According to r2SCAN+rVV10 + transition-state theory with a kT/h prefactor, an Ga3≡N• dangling bond near the Si₃N₄/polar GaN interfaces (0.9 Å into the GaN from interface 2, the N face, (000-1), of GaN against Si3N4, total charge 0, reaction: N-H + H′2 → N-H′ + HH′) (remark: one path at one site in one model; not checked against measurements) has a log10 of the zero-point-corrected forward rate per second (at 125 °C) of -13.1, a log10 of the zero-point-corrected forward rate per second (at 400 °C) of -2.3, a log10 of the zero-point-corrected reverse rate per second (at 125 °C) of -3.6 and a log10 of the zero-point-corrected reverse rate per second (at 400 °C) of 3.4.
According to optB88-vdW//rev-vdW-DF2, the reaction HI* + O* → OH* + I* on Si-terminated PtSi(011) (axes b < a < c) (remark: not checked against measurements; the surface itself rearranges) has a reaction energy (each species adsorbed separately) of -2.26 eV.
According to rev-vdW-DF2//r2SCAN+rVV10, the reaction SiH3CH3(g) → SiH2CH3* + H* (dissociative adsorption) at the two atoms of one dimer (bare Si and bare Si) on clean Si(001)-2x1 with its in-plane lattice constant changed by +3.0% (2.51 nm² slab cell) (remark: not checked against measurements) has an adsorption energy before reaction (negative if bound) of -0.57 eV and a reaction energy (from the separated reactants to the product) of -2.17 eV.
According to RPBE on r2SCAN geometries, vacancy-mediated Sn diffusion in N1 Ta2 (P3̄1m, trigonal) (Ta-site substitutional–vacancy pair, vacancy also on the Ta site) (remark: the same calculation in r2SCAN missed its lab check) has an activation energy of diffusion at a fixed vacancy concentration of 3.20 eV.
At the HSE06//r2SCAN+rVV10 level, the removal of one surface atom as InCl3(g) on initially bare amorphous InGaZnO4, after replacing 6.0 O per nm² by 2 Cl each (1.16 nm² cell) (remark: not checked against measurements; a rebuilt layer, which a real surface needn't reach; an upper bound; one patch of a glass that a learned potential made) shows a removal energy (at the easiest site found, with any ligands taken from the surface) of 0.42 eV.
According to r2SCAN+rVV10//rev-vdW-DF2, adsorbed CH₃O on Si-terminated NiSi₂(111) (remark: the same calculation in rev-vdW-DF2 missed its lab check) has a formation energy (against CH4(g), H2O(g) and H2(g)) of -0.17 eV.
According to ωB97M-V/SMD//B3LYP-D4, the aqueous reaction SiHF(GeH3)2 + H2O → SiHF(OH)(GeH3) + GeH4 (undissociated molecules at 1 mol/L in pure water, no explicit solvent) (remark: checked against only a few measurements) has a Gibbs energy of reaction at 25 °C of -97.0 kJ/mol and an electronic energy of reaction of -81.1 kJ/mol.
At the PW6B95-D3(BJ)//ωB97X-D3(BJ) level, the gas-phase reaction MoH2Cp2 + SiH3OH → MoH(OSiH3)Cp2 + H2 (second reactant: a molecular model of a lone silanol, in its smallest model; surface modeled: silica) (remark: not checked against measurements) shows a reaction enthalpy at 298 K of 0.2 kJ/mol.
According to r2SCAN-D4//ωB97X-D3(BJ), gaseous Mg(O2CH) (name: (formato)magnesium) (remark: not checked against measurements) has a vertical ionization energy of 7.17 eV, an adiabatic ionization energy of 7.04 eV, a vertical electron affinity of 0.74 eV, an adiabatic electron affinity of 0.88 eV and an anion vertical detachment energy of 1.06 eV.
At the RPBE//rev-vdW-DF2 level, SiI₃* dissociation into SiI₂* + I* on ScSi(010) (Sc/Si termination, c < a < b setting) (remark: the program warned about an electronic state; the saddle is mainly another motion than the bond's breaking; a reactant or product has no intact minimum; further bonds break past the saddle) shows an activation barrier from the adsorbed reactant of 0.29 eV.
At the transition-state theory on r2SCAN+rVV10 level, HfI4 adsorbed on amorphous Si₃N₄ with 4.3 NH₂ and 4.3 NH per 100 Å² of surface (1.16 nm² supercell, gas pressure 10 Pa) (remark: not checked against measurements; includes a surface proton's move; one patch of a glass that a learned potential made; the slab has a lower form) shows a log10 of the equilibrium fractional coverage by the intact molecule, ignoring reactions (250 °C) of 0.0.
According to PBEsol on rescaled r2SCAN geometries, Cl at an interstitial site (Clᵢ) in Al3 Ti1 (I4/mmm, tetragonal) (preferred site, Cl with 3 Al and 2 Ti as neighbors, host Al displaced from regular lattice positions, HCl as Cl source and H₂ as by-product) (remark: not checked against measurements) has a solution energy (without zero-point energy) of 4.15 eV and a solution energy (with zero-point energy from r2SCAN) of 4.16 eV.
At the PBE0-D3(BJ)//ωB97X-D3(BJ) level, the gas-phase dissociation AlH3(NCMe) → AlH2(NCMe) + H (NCMe: acetonitrile) (remark: not checked against measurements) shows a bond dissociation energy at 0 K of 3.17 eV.
At the DD-r2SCAN level, Ru at an interstitial site (Ruᵢ) in sapphire (Al₂O₃) (lowest-energy structure taken separately for each charge) (remark: not checked against measurements) shows a relaxation volume (charge +1, Fermi level at the valence band top) of 15.8 Å³ and a relaxation volume (charge +1, Fermi level at the conduction band bottom) of 23.9 Å³.
At the r2SCAN meta-GGA level, orthorhombic (oIII, Pca2_1) Hf₀.₂₅Zr₀.₇₅O₂ with 4.69% of its oxygen sites left vacant without charge compensation (at zero stress, single quasirandom Zr₂₄Hf₈O₆₁ supercell without domain walls, tensor axes: 1 long axis, 3 along P (P = 0 in fluorite)) (remark: not checked against measurements) shows a piezoelectric constant e33 of -1.93 C/m², a piezoelectric constant e31 of -1.58 C/m², a piezoelectric constant e32 of -1.67 C/m², a piezoelectric constant e15 of -0.25 C/m² and a piezoelectric constant e24 of 0.68 C/m².
At the r2SCAN+rVV10 level, ZrO₂:(Sc,V) in the polar Pca2₁ phase, on 9.38% and 9.38% of cation sites respectively (at zero stress, single quasirandom Zr₂₆Sc₃V₃O₆₄ supercell without domain walls, tensor axes: 1 long axis, 3 along P (P = 0 in fluorite)) (remark: not checked against measurements) shows a piezoelectric constant e31 of -1.08 C/m², a piezoelectric constant e32 of -1.14 C/m², a piezoelectric constant e15 of -0.06 C/m² and a piezoelectric constant e24 of 0.59 C/m².